{"formula": "Ag3 In4 Sn1", "sg": "Pm", "xc": "PBEsol", "avg. NN distance at the Sn site (5 neighbors) [Å]": 2.988}
{"formula": "Mg5 O6 Sn1", "sg": "Cm", "xc": "PBEsol", "avg. NN distance at the Sn site (5 neighbors) [Å]": 2.415}